{"formula": "trigonal C4Nb2SiTi", "sg": "P3m1, no. 156", "xc": "DFT (PBEsol)", "elastic constant C33 [GPa]": 187.2, "elastic constant C44 [GPa]": 58.88, "Poisson's ratio (Hill average)": 0.381, "longitudinal speed of sound in a polycrystal [km/s]": 7.073, "transverse speed of sound in a polycrystal [km/s]": 3.106, "elastic Debye temperature [K]": 447.6}
{"formula": "rhombohedral AlBa4Zn2", "sg": "R-3m, no. 166", "xc": "DFT (PBEsol)", "elastic constant C33 [GPa]": 34.11, "elastic constant C44 [GPa]": 11.76, "Poisson's ratio (Hill average)": 0.234, "longitudinal speed of sound in a polycrystal [km/s]": 2.658, "transverse speed of sound in a polycrystal [km/s]": 1.566, "elastic Debye temperature [K]": 155.5}
{"formula": "MgGeAs2", "sg": "I-42d", "case": "at 0.5 GPa", "xc": "r2SCAN meta-GGA", "elastic constant C33 [GPa]": 76.18, "elastic constant C44 [GPa]": 42.31, "Poisson's ratio (Hill average)": 0.297, "longitudinal speed of sound in a polycrystal [km/s]": 4.925, "transverse speed of sound in a polycrystal [km/s]": 2.647, "elastic Debye temperature [K]": 303.1}
{"formula": "NaLuTe2", "sg": "R-3m", "xc": "r2SCAN meta-GGA", "elastic constant C33 [GPa]": 49.33, "elastic constant C44 [GPa]": 19.61, "Poisson's ratio (Hill average)": 0.231, "longitudinal speed of sound in a polycrystal [km/s]": 3.203, "transverse speed of sound in a polycrystal [km/s]": 1.895, "elastic Debye temperature [K]": 199.7}
{"formula": "rhombohedral S6Sn2V", "sg": "R-3, no. 148", "xc": "rVV10", "elastic constant C33 [GPa]": 35.76, "elastic constant C44 [GPa]": 10.50, "Poisson's ratio (Hill average)": 0.285}
{"formula": "tetragonal AgFe3Ti8", "sg": "P4/mmm, no. 123", "xc": "r2SCAN meta-GGA", "elastic constant C33 [GPa]": 218.1, "elastic constant C44 [GPa]": 72.94, "Poisson's ratio (Hill average)": 0.287, "longitudinal speed of sound in a polycrystal [km/s]": 6.300, "transverse speed of sound in a polycrystal [km/s]": 3.445, "elastic Debye temperature [K]": 465.6}
{"formula": "trigonal Au4Cd3Zr2", "sg": "P-3m1, no. 164", "xc": "r2SCAN meta-GGA", "elastic constant C33 [GPa]": 175.4, "elastic constant C44 [GPa]": 27.59, "Poisson's ratio (Hill average)": 0.382, "longitudinal speed of sound in a polycrystal [km/s]": 3.603, "transverse speed of sound in a polycrystal [km/s]": 1.577, "elastic Debye temperature [K]": 197.4}
{"formula": "tetragonal CrTa7", "sg": "I4/mmm, no. 139", "case": "using the V7Cr cell parameters", "xc": "r2SCAN meta-GGA", "elastic constant C33 [GPa]": 698.5, "elastic constant C44 [GPa]": 115.8, "Poisson's ratio (Hill average)": 0.394, "longitudinal speed of sound in a polycrystal [km/s]": 5.692, "transverse speed of sound in a polycrystal [km/s]": 2.377, "elastic Debye temperature [K]": 340.6}